Calculated properties

Compound	Space group	System	Method	Remark	Result
trigonal Ag$_3$In$_7$Sn$_2$	P3m1	-	N12	-	DOS within ~0.4 eV of E$_F$ 0.389 states/eV per atom
rhombohedral Al$_3$PO$_7$	R3m	neutral point defect V$_{\mathrm{O}}$ (2-fold site), 33-atom host supercell	HSE06	-	calculated max. energy gap near E$_F$ 6.229 eV; calculated gap between the highest occupied and lowest unoccupied levels 6.229 eV
ZrSi2-type hafnium digermanide	-	(110) surface plane, film thickness 7.3 Å	PBEsol	-	DOS within ~0.2 eV of E$_F$ 0.531 states/eV per atom
triclinic Y$_3$RhGe$_3$	P-1	neutral point defect V$_{\mathrm{Ge}}$ (next to 1 Ge, 1 Rh and 7 Y), 28-atom host supercell	HSE06	-	DOS within ~0.4 eV of E$_F$ 0.483 states/eV per atom
monoclinic ordered Sr$_2$Si$_{0.5}$Ge$_{0.5}$O$_4$	Pc	-	r2SCAN	-	mean atomic volume 15 Å³/atom
tetragonal ordered Hf$_{0.5}$Zr$_{0.5}$CuSn$_2$	P4mm	-	vdW-DF3-opt2	-	DOS within ~0.4 eV of E$_F$ 0.426 states/eV per atom
monoclinic ordered GaTe$_{0.25}$Se$_{0.25}$S$_{0.5}$	Pm	2D form, 2 monolayers	r²SCAN+D3(BJ)	doubtful	E$_{vac}$ − E$_{CBM}$ 3.6 eV
triclinic NaPSe$_3$	P-1	neutral point defect V$_{\mathrm{Se}}$ (site 2 of 3), 30-atom host supercell	LDA	-	calculated max. energy gap near E$_F$ 1.057 eV; calculated gap between the highest occupied and lowest unoccupied levels 1.057 eV